Simulation summary

NaCs5Br6 (C2/m) by r²SCAN+rVV10 => 5p orbital population per Cs atom (occupied states) 6.0, centre of gravity of the occupied Cs 5p states with respect to the top of the valence band -6.36 eV, 4p orbital population per Br atom (occupied states) 5.8, centre of gravity of the occupied Br 4p states with respect to the top of the valence band -0.37 eV
Cr3W4 (I4/mmm) by r2SCAN => 5d orbital population per W atom (occupied states) 4.9, centroid of the occupied W 5d PDOS (EF = 0) -3.00 eV, 3d orbital population per Cr atom (occupied states) 5.1, centroid of the occupied Cr 3d PDOS (EF = 0) -2.34 eV